Relaxed structures from a DFT study of Cr on Ga's site in GaAl3P4 (P-43m)

They can include metastable forms and reference structures, such as a clean host or a free molecule. Learned potentials proposed many of the starting structures, and made any amorphous part.

A periodic cell (Al18CrGa5P24, charge +1, net moment 2 μB), relaxed in HSE06 with forces of up to 0.13 eV/Å left:
48
Lattice="-5.4726 -5.4726 5.4726 -5.4726 5.4726 5.4726 -5.4726 0 -10.9453" pbc="T T T"
Al -8.213 0.035 -8.203
P -6.846 1.38 -6.831
Al -8.194 -2.723 -5.506
Ga -5.473 -0.005 -5.466
Al -8.206 2.741 -5.443
P -9.598 -4.123 -4.132
P -6.848 -1.377 -4.105
P -9.57 1.36 -4.104
Al -10.971 -2.725 -2.73
Al -8.201 -0.004 -2.734
Al -2.747 -0.024 -2.747
Al -10.907 2.739 -2.738
Al -5.468 2.728 -2.735
P -6.845 -4.103 -1.379
P -9.567 -1.381 -1.382
P -4.115 -1.369 -1.374
P -12.303 1.382 -1.383
P -6.838 1.366 -1.368
P -9.571 4.109 -1.364
Al -8.207 -2.745 -0.004
Ga -10.933 -0.004 -0.013
Ga -5.479 -0.004 0.005
Al -8.207 2.73 -0.004
P -1.345 -1.34 1.341
P -9.57 -4.103 1.37
P -12.298 -1.367 1.367
P -6.845 -1.381 1.374
P -9.575 1.366 1.361
P -4.113 1.382 1.378
P -6.843 4.111 1.357
Al -5.444 -2.725 2.724
Al -13.668 -0.024 2.739
Al -8.213 -0.005 2.726
Al -10.947 2.729 2.726
Al -5.509 2.741 2.732
P -6.817 -4.123 4.126
P -9.567 -1.378 4.096
P -4.095 -1.359 4.093
P -6.845 1.359 4.098
Al -8.21 2.738 5.436
Cr -5.475 -5.459 5.474
Al -8.22 -2.723 5.498
Ga -10.941 -0.006 5.457
Ga -5.471 0.005 5.47
P -6.849 -1.359 6.847
P -9.571 1.379 6.827
Al -8.202 0.037 8.197
P -9.604 -1.333 9.602

A periodic cell (Al18CrGa5P24, net moment 3 μB), relaxed in HSE06:
48
Lattice="-5.4726 -5.4726 5.4726 -5.4726 5.4726 5.4726 -5.4726 0 -10.9453" pbc="T T T"
P -6.83 1.368 -6.846
Al -8.203 -2.74 -5.494
Ga -5.461 -0.002 -5.479
Al -8.183 2.745 -5.483
P -9.577 -4.137 -4.154
P -12.294 -1.368 -4.12
P -6.844 -1.37 -4.118
P -9.574 1.394 -4.114
Al -10.94 -2.761 -2.769
Al -13.631 0.023 -2.778
Al -8.211 0.007 -2.753
Al -10.948 2.77 -2.756
Al -5.477 -2.733 -2.744
Al -2.741 -0.002 -2.728
P -6.849 -4.097 -1.379
P -9.572 -1.382 -1.396
P -4.116 -1.367 -1.371
P -14.956 -1.342 -1.419
P -12.29 1.382 -1.384
P -6.844 1.37 -1.376
P -9.564 4.105 -1.378
Al -8.208 -2.73 -0.003
Ga -10.93 -0.002 -0.016
Ga -5.485 -0.002 0.007
Al -8.206 2.737 -0.002
P -9.568 -4.098 1.371
P -12.298 -1.366 1.365
P -6.842 -1.381 1.39
P -1.454 -1.333 1.41
P -9.571 1.369 1.369
P -4.126 1.381 1.377
P -6.848 4.109 1.371
Al -10.938 -2.732 2.737
Al -13.676 -0.003 2.721
Al -8.204 0.008 2.747
Al -5.468 2.769 2.747
Al -5.478 -2.762 2.765
Al -2.783 0.024 2.772
P -9.572 -1.368 4.112
P -4.12 -1.369 4.113
P -6.841 1.395 4.109
P -6.845 -4.136 4.153
Al -8.215 -2.737 5.488
Ga -10.953 0.003 5.471
Ga -5.471 0.012 5.469
Al -8.229 2.747 5.478
Cr -5.469 5.374 5.465
P -9.584 1.37 6.844

A periodic cell (Al18CrGa5P24, charge -1, net moment 4 μB), relaxed in HSE06:
48
Lattice="-5.4726 -5.4726 5.4726 -5.4726 5.4726 5.4726 -5.4726 0 -10.9453" pbc="T T T"
P -6.858 1.372 -6.854
Ga -5.486 0.004 -5.502
Al -8.212 2.769 -5.502
Al -8.217 -2.765 -5.449
P -6.841 -1.362 -4.114
P -9.582 1.398 -4.118
P -9.516 -4.122 -4.041
Al -13.641 -0.018 -2.763
Al -8.224 0.01 -2.758
Al -2.764 0.011 -2.775
Al -10.921 -2.76 -2.747
Al -5.48 -2.732 -2.736
Al -10.968 2.762 -2.743
P -9.578 -1.358 -1.371
P -4.105 -1.369 -1.385
P -12.306 1.37 -1.37
P -6.847 1.369 -1.387
P -9.567 4.098 -1.368
P -6.818 -4.099 -1.34
Al -8.206 -2.723 -0.002
Ga -10.945 0.005 0.005
Ga -5.468 0.006 -0.013
Al -8.208 2.73 -0.003
P -9.598 -4.098 1.334
P -12.309 -1.368 1.378
P -6.834 -1.357 1.365
P -1.421 -1.352 1.421
P -9.57 1.369 1.381
P -4.109 1.369 1.365
P -6.849 4.098 1.362
Al -5.493 -2.763 2.739
Al -10.936 -2.733 2.731
Al -5.448 2.763 2.736
Al -13.651 0.01 2.768
Al -8.191 0.011 2.751
Al -2.774 -0.019 2.757
P -6.897 -4.125 4.036
P -9.573 -1.362 4.107
P -4.122 -1.396 4.121
P -6.833 1.397 4.112
Al -8.198 -2.766 5.442
Cr -5.471 -5.466 5.472
Ga -10.929 0.003 5.494
Ga -5.471 -0.004 5.469
Al -8.204 2.767 5.496
P -6.821 -1.395 6.816
P -9.557 1.369 6.847
P -9.524 -1.351 9.517

A periodic cell (Al18CrGa5P24, charge -2, net moment 5 μB), relaxed in HSE06:
48
Lattice="-5.4726 -5.4726 5.4726 -5.4726 5.4726 5.4726 -5.4726 0 -10.9453" pbc="T T T"
P -6.834 1.356 -6.864
Ga -5.461 0.008 -5.506
Al -8.219 2.735 -5.522
Al -8.226 -2.744 -5.446
P -9.54 -4.058 -4.064
P -6.822 -1.35 -4.118
P -9.571 1.376 -4.104
P -12.343 4.058 -4.07
Al -10.923 -2.741 -2.755
Al -5.479 -2.722 -2.727
Al -13.69 -0.038 -2.716
Al -8.213 0.001 -2.747
Al -2.716 0.041 -2.728
Al -10.986 2.731 -2.744
P -6.84 -4.1 -1.351
P -4.079 -1.378 -1.381
P -9.589 -1.346 -1.356
P -6.839 1.381 -1.389
P -9.567 4.091 -1.388
P -12.32 1.355 -1.346
Al -8.207 -2.712 -0.002
Ga -10.961 0.002 0.023
Ga -5.454 0.003 -0.031
Al -8.207 2.743 -0.004
P -9.577 -4.1 1.346
P -4.096 1.355 1.342
P -12.335 -1.378 1.374
P -6.825 -1.343 1.351
P -9.577 1.382 1.381
P -6.848 4.091 1.381
Al -10.936 -2.722 2.721
Al -5.491 -2.741 2.746
Al -13.698 0.04 2.721
Al -8.203 0.002 2.741
Al -2.724 -0.038 2.71
Al -5.43 2.731 2.739
P -6.873 -4.057 4.057
P -9.591 -1.35 4.113
P -4.104 -1.366 4.105
P -6.843 1.375 4.1
P -4.074 4.059 4.065
Al -8.189 -2.746 5.441
Cr -5.473 -5.468 5.471
Ga -10.954 0.007 5.498
Ga -5.469 -0.008 5.469
Al -8.197 2.734 5.515
P -6.837 -1.364 6.831
P -9.58 1.354 6.857

A periodic cell (Al18CrGa5P24, charge +3), relaxed in HSE06:
48
Lattice="-5.4726 -5.4726 5.4726 -5.4726 5.4726 5.4726 -5.4726 0 -10.9453" pbc="T T T"
P -6.734 -1.262 -9.674
Al -8.226 0.078 -8.185
P -6.844 1.381 -6.815
Cr -10.948 -5.458 -5.467
Al -8.175 -2.716 -5.533
Ga -5.478 -0.006 -5.428
Al -8.19 2.73 -5.404
P -9.669 -4.184 -4.195
P -6.859 -1.397 -4.093
P -9.574 1.357 -4.112
Al -2.767 -0.056 -2.757
Al -11.005 -2.717 -2.716
Al -8.198 -0.01 -2.73
Al -10.855 2.728 -2.717
Al -5.481 2.724 -2.732
P -6.851 -4.096 -1.399
P -9.555 -1.405 -1.398
P -4.128 -1.353 -1.355
P -12.295 1.384 -1.392
P -6.849 1.367 -1.369
P -9.58 4.135 -1.353
Al -8.207 -2.76 -0.002
Ga -10.9 -0.004 -0.029
Ga -5.514 -0.006 0.017
Al -8.205 2.728 -0.004
P -12.286 -1.35 1.345
P -6.834 4.136 1.346
P -9.565 -4.097 1.392
P -6.856 -1.403 1.391
P -9.563 1.366 1.359
P -4.127 1.384 1.386
Al -5.412 -2.719 2.709
Al -13.647 -0.056 2.748
Al -8.217 -0.011 2.723
Al -10.936 2.722 2.722
Al -5.558 2.73 2.71
P -9.556 -1.398 4.087
P -4.085 -1.364 4.086
P -6.839 1.356 4.104
P -6.747 -4.19 4.197
Ga -10.935 -0.005 5.42
Al -8.224 2.727 5.395
Al -8.24 -2.716 5.528
Ga -5.468 0.006 5.466
P -6.855 -1.357 6.849
P -9.571 1.378 6.815
Al -8.186 0.075 8.177
P -9.694 -1.252 9.678

A periodic cell (Al18CrGa5P24, charge +3), relaxed in HSE06:
48
Lattice="-5.4726 -5.4726 5.4726 -5.4726 5.4726 5.4726 -5.4726 0 -10.9453" pbc="T T T"
P -9.559 -1.348 -6.84
P -6.861 1.39 -6.841
Cr -10.937 -5.469 -5.466
Al -8.188 -2.726 -5.512
Ga -5.477 0.012 -5.491
Al -8.222 2.733 -5.45
P -9.594 -4.109 -4.127
P -6.837 -1.375 -4.095
P -9.581 1.361 -4.112
P -4.103 1.368 -4.085
Al -8.217 -0.012 -2.761
Al -5.48 2.737 -2.752
Al -10.983 -2.731 -2.747
Al -13.663 0.021 -2.74
Al -2.72 -0.006 -2.733
Al -10.905 2.731 -2.745
P -9.579 -1.389 -1.381
P -4.1 -1.363 -1.368
P -12.298 1.39 -1.385
P -6.864 1.357 -1.362
P -9.578 4.123 -1.369
Al -8.201 -2.747 -0.022
Ga -10.933 -0.01 -0.013
Ga -5.476 -0.012 -0.016
Al -8.21 2.744 -0.005
P -1.352 -1.331 1.349
P -12.321 -1.361 1.361
P -6.846 -1.394 1.396
P -9.571 1.36 1.364
P -4.122 1.384 1.378
P -6.845 4.119 1.358
Al -5.421 -2.731 2.746
Al -13.675 -0.005 2.732
Al -8.212 -0.013 2.728
Al -2.748 0.025 2.738
Al -10.933 2.729 2.729
Al -5.511 2.734 2.732
P -6.809 -4.117 4.133
P -9.58 -1.385 4.114
P -12.308 1.365 4.099
P -6.845 1.354 4.103
Al -8.201 2.725 5.44
Al -8.21 -2.736 5.495
Ga -10.926 0.008 5.472
Ga -5.475 -0.015 5.466
P -6.852 -1.356 6.84
P -9.557 1.386 6.845
P -9.6 -1.327 9.587

A periodic cell (Al18CrGa5P24, charge -3), relaxed in HSE06:
48
Lattice="-5.4726 -5.4726 5.4726 -5.4726 5.4726 5.4726 -5.4726 0 -10.9453" pbc="T T T"
P -6.812 -1.342 -9.585
P -6.863 1.366 -6.856
P -9.57 -1.391 -6.839
Ga -5.475 0.044 -5.49
Al -8.217 2.749 -5.492
Al -8.208 -2.782 -5.445
P -9.601 -4.149 -4.129
P -6.841 -1.351 -4.109
P -9.588 1.376 -4.12
Al -5.482 2.735 -2.755
Al -10.916 -2.777 -2.745
Al -5.489 -2.741 -2.749
Al -2.703 -0.001 -2.71
Al -8.211 0.05 -2.75
Al -10.953 2.745 -2.743
P -6.832 -4.094 -1.355
P -9.564 -1.357 -1.384
P -4.097 -1.379 -1.382
P -12.318 1.361 -1.385
P -6.838 1.382 -1.369
P -9.565 4.117 -1.376
P -15.062 -1.336 -1.344
Al -8.219 -2.736 -0.012
Ga -10.944 0.028 -0.009
Ga -5.456 -0.016 -0.006
Cr -0.021 0 -0.015
Al -8.222 2.731 -0.015
P -9.572 -4.1 1.368
P -12.313 -1.361 1.369
P -6.84 -1.363 1.366
P -9.574 1.372 1.376
P -4.097 1.367 1.365
P -6.852 4.098 1.369
Al -2.738 -0.049 2.713
Al -13.684 0.055 2.723
Al -5.493 -2.729 2.752
Al -8.186 -0.005 2.755
Al -5.446 2.784 2.753
P -6.829 -4.124 4.107
P -9.579 -1.362 4.099
P -6.834 1.386 4.109
Al -8.189 -2.732 5.441
Ga -10.942 -0.01 5.488
Ga -5.487 -0.036 5.452
Al -8.188 2.785 5.502
P -6.842 -1.388 6.84
P -9.567 1.37 6.849
Al -8.221 -0.046 8.213

A periodic cell (Al18CrGa5P24, charge -3, net moment 6 μB), relaxed in HSE06:
48
Lattice="-5.4726 -5.4726 5.4726 -5.4726 5.4726 5.4726 -5.4726 0 -10.9453" pbc="T T T"
P -6.839 1.359 -6.865
Ga -5.467 0.015 -5.505
Al -8.213 2.743 -5.513
Al -8.212 -2.738 -5.438
P -9.538 -4.06 -4.067
P -6.821 -1.347 -4.104
P -9.579 1.381 -4.108
P -12.346 4.056 -4.068
Al -8.217 0.018 -2.752
Al -10.91 -2.737 -2.743
Al -13.688 -0.053 -2.722
Al -2.718 0.048 -2.733
Al -10.981 2.737 -2.736
Al -5.473 2.732 -2.746
P -6.83 -4.096 -1.352
P -4.081 -1.375 -1.387
P -9.573 -1.344 -1.357
P -12.324 1.353 -1.352
P -6.844 1.377 -1.378
P -9.564 4.094 -1.384
Al -8.208 -2.735 -0.003
Ga -10.962 0.005 0.017
Ga -5.452 0.008 -0.024
Cr -0.005 0.001 0.002
Al -8.209 2.729 -0.002
P -9.587 -4.096 1.348
P -6.841 -1.343 1.347
P -4.089 1.355 1.346
P -12.332 -1.375 1.38
P -9.575 1.376 1.375
P -6.85 4.094 1.376
Al -5.502 -2.735 2.733
Al -2.729 -0.053 2.716
Al -13.696 0.048 2.725
Al -8.196 0.018 2.744
Al -10.944 2.733 2.74
Al -5.433 2.739 2.73
P -6.873 -4.059 4.055
P -4.108 -1.378 4.108
P -9.591 -1.349 4.095
P -6.836 1.381 4.101
P -4.076 4.062 4.068
Al -8.199 -2.739 5.429
Ga -10.947 0.012 5.496
Ga -5.472 -0.024 5.469
Al -8.203 2.741 5.506
P -6.835 -1.377 6.834
P -9.576 1.357 6.856

A periodic cell (Al18CrGa5P24, charge +1, net moment 2 μB), relaxed in DD-RSH-CAM:
48
Lattice="-5.4726 -5.4726 5.4726 -5.4726 5.4726 5.4726 -5.4726 0 -10.9453" pbc="T T T"
Al -8.217 0.036 -8.198
P -6.845 1.381 -6.836
Al -8.19 -2.719 -5.507
Ga -5.469 -0.001 -5.464
Al -8.202 2.736 -5.444
P -9.573 -4.097 -4.105
P -6.847 -1.381 -4.102
P -9.567 1.366 -4.1
Al -2.747 -0.026 -2.75
Al -10.972 -2.72 -2.727
Al -8.204 -0.007 -2.738
Al -10.907 2.737 -2.735
Al -5.472 2.728 -2.732
P -6.849 -4.099 -1.385
P -15.053 -1.356 -1.362
P -9.564 -1.383 -1.38
P -4.113 -1.372 -1.379
P -12.308 1.381 -1.387
P -6.848 1.367 -1.375
P -9.568 4.106 -1.367
Al -8.207 -2.747 -0.003
Ga -10.932 0 -0.01
Ga -5.481 0 0
Al -8.206 2.731 -0.004
P -9.566 -4.098 1.378
P -12.301 -1.372 1.369
P -6.85 -1.382 1.372
P -1.375 -1.367 1.367
P -9.565 1.367 1.368
P -4.109 1.383 1.379
P -6.844 4.106 1.36
Al -5.444 -2.721 2.718
Al -13.665 -0.028 2.741
Al -8.21 -0.007 2.731
Al -10.944 2.727 2.724
Al -5.504 2.74 2.73
P -6.841 -4.099 4.101
P -9.566 -1.381 4.094
P -4.094 -1.364 4.091
P -6.847 1.366 4.092
Al -8.215 2.733 5.434
Cr -5.478 -5.461 5.479
Al -8.222 -2.719 5.5
Ga -10.943 -0.003 5.455
Ga -5.47 0.009 5.468
P -6.848 -1.36 6.847
P -9.57 1.379 6.832
Al -8.2 0.032 8.194

A periodic cell (Al18CrGa5P24, net moment 3 μB), relaxed in DD-RSH-CAM:
48
Lattice="-5.4726 -5.4726 5.4726 -5.4726 5.4726 5.4726 -5.4726 0 -10.9453" pbc="T T T"
P -6.831 1.372 -6.847
Al -8.206 -2.74 -5.489
Ga -5.46 -0.002 -5.479
Al -8.183 2.745 -5.484
P -9.58 -4.129 -4.145
P -12.292 -1.373 -4.121
P -6.846 -1.373 -4.115
P -9.571 1.398 -4.111
Al -10.938 -2.755 -2.763
Al -13.623 0.027 -2.788
Al -8.21 0.008 -2.754
Al -5.476 -2.732 -2.744
Al -2.738 0.002 -2.728
Al -10.947 2.766 -2.749
P -6.85 -4.094 -1.382
P -14.94 -1.357 -1.446
P -9.567 -1.38 -1.394
P -4.11 -1.369 -1.375
P -12.295 1.384 -1.383
P -6.846 1.373 -1.379
P -9.56 4.102 -1.38
Al -8.207 -2.731 -0.002
Ga -10.931 -0.002 -0.013
Ga -5.484 -0.003 0.004
Al -8.206 2.736 -0.002
P -9.567 -4.095 1.374
P -12.304 -1.367 1.37
P -6.847 -1.38 1.389
P -1.468 -1.344 1.435
P -9.569 1.372 1.372
P -4.121 1.382 1.376
P -6.853 4.106 1.373
Al -10.939 -2.732 2.736
Al -13.678 0.001 2.722
Al -8.204 0.008 2.747
Al -5.469 2.763 2.74
Al -5.48 -2.757 2.759
Al -2.791 0.027 2.782
P -6.844 -4.127 4.145
P -9.571 -1.37 4.109
P -4.122 -1.374 4.114
P -6.844 1.398 4.106
Al -8.214 -2.736 5.484
Ga -10.954 0.002 5.471
Ga -5.471 0.015 5.469
Al -8.228 2.748 5.48
Cr -5.468 5.354 5.463
P -9.583 1.374 6.845

A periodic cell (Al18CrGa5P24, charge -1, net moment 4 μB), relaxed in DD-RSH-CAM:
48
Lattice="-5.4726 -5.4726 5.4726 -5.4726 5.4726 5.4726 -5.4726 0 -10.9453" pbc="T T T"
P -6.855 1.37 -6.862
Ga -5.483 0.003 -5.505
Al -8.205 2.758 -5.504
Al -8.21 -2.755 -5.446
P -6.837 -1.359 -4.108
P -9.579 1.4 -4.114
P -9.5 -4.099 -4.025
Al -13.638 -0.021 -2.765
Al -8.223 0.011 -2.758
Al -2.768 0.014 -2.779
Al -10.917 -2.75 -2.74
Al -5.478 -2.732 -2.736
Al -10.97 2.752 -2.736
P -9.573 -1.354 -1.367
P -4.099 -1.373 -1.389
P -12.312 1.368 -1.366
P -6.849 1.372 -1.39
P -9.562 4.092 -1.373
P -6.818 -4.095 -1.34
Al -8.206 -2.722 -0.002
Ga -10.947 0.005 0.01
Ga -5.466 0.006 -0.018
Al -8.208 2.729 -0.003
P -9.598 -4.093 1.334
P -12.315 -1.372 1.382
P -6.839 -1.353 1.361
P -1.435 -1.377 1.436
P -9.568 1.372 1.384
P -4.102 1.367 1.362
P -6.854 4.093 1.367
Al -5.497 -2.753 2.733
Al -10.938 -2.733 2.73
Al -8.192 0.012 2.75
Al -5.446 2.753 2.729
Al -13.647 0.013 2.772
Al -2.776 -0.022 2.759
P -6.912 -4.102 4.021
P -9.577 -1.359 4.101
P -4.123 -1.399 4.122
P -6.836 1.4 4.108
Al -8.205 -2.757 5.438
Cr -5.471 -5.466 5.471
Ga -10.932 0.001 5.497
Ga -5.471 -0.002 5.469
Al -8.211 2.757 5.497
P -6.822 -1.398 6.816
P -9.56 1.368 6.854
P -9.508 -1.375 9.503

A periodic cell (Al18CrGa5P24, charge -2, net moment 5 μB), relaxed in DD-RSH-CAM:
48
Lattice="-5.4726 -5.4726 5.4726 -5.4726 5.4726 5.4726 -5.4726 0 -10.9453" pbc="T T T"
P -6.836 1.357 -6.869
Ga -5.46 0.007 -5.509
Al -8.216 2.731 -5.523
Al -8.223 -2.741 -5.444
P -9.531 -4.048 -4.054
P -6.822 -1.35 -4.115
P -9.569 1.379 -4.101
P -12.351 4.048 -4.061
Al -10.92 -2.737 -2.752
Al -5.479 -2.722 -2.727
Al -13.688 -0.04 -2.718
Al -8.213 0.001 -2.747
Al -2.719 0.043 -2.732
Al -10.988 2.727 -2.74
P -6.839 -4.097 -1.351
P -4.074 -1.381 -1.385
P -9.586 -1.345 -1.355
P -6.841 1.384 -1.392
P -9.563 4.087 -1.392
P -12.325 1.356 -1.347
Al -8.207 -2.711 -0.002
Ga -10.963 0.002 0.026
Ga -5.452 0.003 -0.034
Al -8.207 2.742 -0.003
P -9.577 -4.096 1.345
P -4.092 1.355 1.342
P -12.34 -1.382 1.378
P -6.829 -1.342 1.35
P -9.575 1.384 1.384
P -6.852 4.087 1.385
Al -10.937 -2.721 2.721
Al -5.494 -2.738 2.742
Al -13.695 0.042 2.725
Al -8.203 0.003 2.74
Al -2.727 -0.04 2.712
Al -5.428 2.728 2.735
P -6.883 -4.047 4.047
P -4.104 -1.37 4.104
P -9.591 -1.35 4.109
P -6.846 1.378 4.096
P -4.065 4.049 4.056
Al -8.193 -2.742 5.438
Cr -5.473 -5.468 5.47
Ga -10.955 0.006 5.501
Ga -5.47 -0.007 5.469
Al -8.2 2.731 5.516
P -6.838 -1.368 6.832
P -9.579 1.355 6.862

A periodic cell (Al18CrGa5P24, charge +3), relaxed in DD-RSH-CAM:
48
Lattice="-5.4726 -5.4726 5.4726 -5.4726 5.4726 5.4726 -5.4726 0 -10.9453" pbc="T T T"
Al -8.228 0.081 -8.179
P -6.853 1.391 -6.819
Al -8.173 -2.708 -5.544
Ga -5.478 -0.007 -5.437
Al -8.193 2.737 -5.393
P -9.668 -4.184 -4.196
P -6.86 -1.401 -4.094
P -9.566 1.361 -4.1
Al -2.768 -0.066 -2.759
Al -11.008 -2.711 -2.709
Al -8.195 -0.015 -2.731
Al -10.856 2.735 -2.724
Al -5.477 2.717 -2.726
P -9.548 -1.408 -1.394
P -4.129 -1.363 -1.367
P -12.301 1.389 -1.4
P -6.854 1.364 -1.369
P -9.576 4.121 -1.357
Al -8.206 -2.772 -0.004
Ga -10.906 -0.006 -0.027
Ga -5.506 -0.005 0.017
Al -8.206 2.728 -0.003
P -1.271 -1.259 1.268
P -9.564 -4.1 1.394
P -12.286 -1.36 1.36
P -6.863 -1.407 1.385
P -9.559 1.364 1.361
P -4.118 1.391 1.394
P -6.838 4.124 1.352
Al -5.408 -2.71 2.7
Al -8.217 -0.016 2.721
Al -10.939 2.716 2.716
Al -5.559 2.736 2.717
Al -13.648 -0.066 2.752
P -9.554 -1.402 4.084
P -4.09 -1.365 4.086
P -12.323 1.372 4.069
P -6.849 1.361 4.093
P -6.744 -4.187 4.192
Ga -10.934 -0.009 5.427
Al -8.222 2.734 5.387
Cr -5.478 -5.451 5.479
Al -8.24 -2.71 5.537
Ga -5.47 0.019 5.468
P -9.565 1.387 6.818
P -6.851 -1.361 6.852
Al -8.184 0.08 8.17
P -9.687 -1.245 9.683

A periodic cell (Al18CrGa5P24, charge +3), relaxed in DD-RSH-CAM:
48
Lattice="-5.4726 -5.4726 5.4726 -5.4726 5.4726 5.4726 -5.4726 0 -10.9453" pbc="T T T"
P -6.845 -1.369 -9.567
P -9.566 -1.359 -6.838
P -6.863 1.384 -6.844
Cr -10.946 -5.464 -5.457
Al -8.184 -2.724 -5.513
Ga -5.474 0.006 -5.493
Al -8.216 2.733 -5.456
P -9.566 -4.078 -4.103
P -6.842 -1.373 -4.091
P -9.571 1.366 -4.108
P -4.107 1.375 -4.087
Al -8.213 -0.012 -2.753
Al -10.983 -2.733 -2.74
Al -13.665 0.003 -2.742
Al -2.727 -0.002 -2.741
Al -10.901 2.725 -2.736
P -6.833 -4.097 -1.379
P -9.576 -1.39 -1.383
P -4.099 -1.365 -1.374
P -12.304 1.385 -1.389
P -6.867 1.364 -1.365
P -9.567 4.123 -1.373
Al -8.198 -2.746 -0.021
Ga -10.935 -0.013 -0.007
Ga -5.473 -0.012 -0.016
Al -8.206 2.748 -0.004
P -12.321 -1.367 1.365
P -6.855 -1.392 1.394
P -9.565 1.368 1.363
P -4.119 1.384 1.386
P -6.851 4.121 1.361
Al -10.951 -2.733 2.726
Al -5.422 -2.731 2.734
Al -13.665 -0.004 2.733
Al -8.21 -0.007 2.729
Al -2.752 0.011 2.743
Al -10.932 2.734 2.722
Al -5.508 2.74 2.732
P -6.832 -4.087 4.108
P -9.575 -1.381 4.102
P -6.849 1.364 4.098
Al -8.206 2.727 5.441
Al -8.221 -2.737 5.489
Ga -10.928 0.003 5.469
Ga -5.477 -0.011 5.467
P -6.851 -1.367 6.835
P -9.553 1.382 6.845
P -9.588 -1.352 9.58

A periodic cell (Al18CrGa5P24, charge -3), relaxed in DD-RSH-CAM:
48
Lattice="-5.4726 -5.4726 5.4726 -5.4726 5.4726 5.4726 -5.4726 0 -10.9453" pbc="T T T"
P -6.848 -1.371 -9.557
P -6.855 1.364 -6.865
P -9.577 -1.394 -6.838
Ga -5.467 0.034 -5.5
Al -8.206 2.747 -5.496
Al -8.192 -2.75 -5.449
P -9.548 -4.101 -4.09
P -6.831 -1.353 -4.106
P -9.58 1.383 -4.119
Al -8.214 0.04 -2.758
Al -10.913 -2.751 -2.737
Al -2.726 0.012 -2.727
Al -10.952 2.747 -2.742
Al -5.481 2.722 -2.75
P -6.836 -4.09 -1.356
P -15.034 -1.367 -1.375
P -9.561 -1.357 -1.38
P -4.093 -1.382 -1.381
P -12.315 1.363 -1.381
P -6.846 1.379 -1.377
P -9.557 4.102 -1.383
Al -8.216 -2.745 -0.007
Ga -10.943 0.025 -0.001
Ga -5.461 -0.001 -0.008
Al -8.213 2.718 -0.009
P -9.58 -4.094 1.364
P -12.317 -1.371 1.37
P -6.849 -1.36 1.366
P -9.566 1.377 1.382
P -4.1 1.367 1.368
P -6.855 4.094 1.376
Al -5.5 -2.728 2.735
Al -2.751 -0.056 2.724
Al -13.676 0.038 2.728
Al -10.952 2.722 2.731
Al -5.452 2.769 2.745
Al -8.19 0.009 2.756
P -6.871 -4.094 4.073
P -9.585 -1.359 4.095
P -6.837 1.384 4.108
Al -8.213 -2.727 5.442
Cr -5.481 -5.456 5.465
Ga -10.945 0.005 5.492
Ga -5.479 -0.04 5.463
Al -8.201 2.766 5.5
P -6.842 -1.393 6.839
P -9.568 1.366 6.854
Al -8.208 -0.054 8.205

A periodic cell (Al18CrGa5P24, charge -3, net moment 6 μB), relaxed in DD-RSH-CAM:
48
Lattice="-5.4726 -5.4726 5.4726 -5.4726 5.4726 5.4726 -5.4726 0 -10.9453" pbc="T T T"
P -6.841 1.36 -6.871
Ga -5.467 0.015 -5.509
Al -8.209 2.74 -5.515
Al -8.209 -2.734 -5.435
P -9.529 -4.049 -4.057
P -6.819 -1.346 -4.101
P -9.576 1.385 -4.106
P -12.355 4.046 -4.059
Al -8.218 0.019 -2.753
Al -10.908 -2.733 -2.739
Al -13.685 -0.055 -2.724
Al -2.72 0.051 -2.736
Al -10.982 2.734 -2.732
Al -5.474 2.73 -2.747
P -6.829 -4.095 -1.351
P -4.078 -1.378 -1.391
P -9.569 -1.343 -1.355
P -12.329 1.354 -1.352
P -6.846 1.377 -1.381
P -9.56 4.09 -1.387
Al -8.208 -2.736 -0.002
Ga -10.964 0.005 0.019
Ga -5.45 0.008 -0.026
Cr -0.005 0.001 0.002
Al -8.209 2.727 -0.002
P -9.588 -4.095 1.348
P -6.844 -1.342 1.346
P -4.084 1.356 1.346
P -12.336 -1.378 1.384
P -9.572 1.376 1.378
P -6.854 4.09 1.379
Al -5.504 -2.731 2.729
Al -2.732 -0.055 2.718
Al -8.195 0.019 2.745
Al -13.693 0.051 2.728
Al -10.944 2.731 2.741
Al -5.431 2.736 2.726
P -6.882 -4.048 4.046
P -4.108 -1.381 4.108
P -9.592 -1.349 4.091
P -6.838 1.386 4.098
P -4.066 4.051 4.059
Al -8.202 -2.734 5.427
Ga -10.947 0.011 5.499
Ga -5.472 -0.022 5.47
Al -8.207 2.738 5.507
P -6.836 -1.381 6.835
P -9.575 1.358 6.862

A periodic cell (Al18CrGa5P24, net moment 3 μB), relaxed in HSE06:
48
Lattice="-5.4726 -5.4726 5.4726 -5.4726 5.4726 5.4726 -5.4726 0 -10.9453" pbc="T T T"
P -6.85 1.364 -6.862
Cr -10.945 -5.369 -5.461
Al -8.183 -2.74 -5.48
Ga -10.945 -0.009 -5.471
Ga -5.48 -0.001 -5.492
Al -8.195 2.738 -5.47
P -9.478 -4.127 -4.062
P -12.311 -1.387 -4.098
P -6.831 -1.372 -4.108
P -9.568 1.369 -4.11
P -4.124 1.371 -4.129
Al -2.791 -0.019 -2.773
Al -10.933 2.763 -2.771
Al -10.925 -2.758 -2.748
Al -13.662 -0.006 -2.719
Al -8.206 -0.004 -2.748
Al -5.471 2.726 -2.734
P -9.564 -1.377 -1.381
P -4.121 -1.373 -1.363
P -12.285 1.383 -1.388
P -6.852 1.365 -1.368
P -9.57 4.1 -1.372
P -15.052 -1.338 -1.316
Al -8.207 -2.738 0.003
Ga -10.928 0 -0.01
Ga -5.487 0.001 0.014
Al -8.209 2.735 0.003
P -1.375 -1.345 1.322
P -12.295 -1.373 1.367
P -6.848 -1.378 1.387
P -9.565 1.363 1.374
P -4.129 1.383 1.392
P -6.846 4.1 1.375
Al -2.755 -0.007 2.726
Al -10.945 2.728 2.738
Al -5.49 -2.762 2.753
Al -13.624 -0.018 2.777
Al -8.208 -0.005 2.751
Al -5.485 2.763 2.773
P -6.932 -4.137 4.069
P -9.581 -1.374 4.111
P -4.106 -1.39 4.103
P -12.29 1.371 4.133
P -6.848 1.367 4.114
Al -8.229 -2.743 5.482
Ga -10.934 -0.004 5.492
Al -8.224 2.733 5.472
P -9.567 1.36 6.866
